compound; symmetry; functional; elastic tensor component C33 [GPa]; elastic tensor component C44 [GPa]; Poisson's ratio from the Hill-averaged bulk and shear moduli; polycrystalline longitudinal sound velocity [km s⁻¹]; transverse acoustic velocity v_T in polycrystalline form [km s⁻¹]; θ_D from elastic constants [K]
AgCsS; P4/nmm; DFT-PBEsol; 27.28; 12.73; 0.265; 2.708; 1.530; 169.9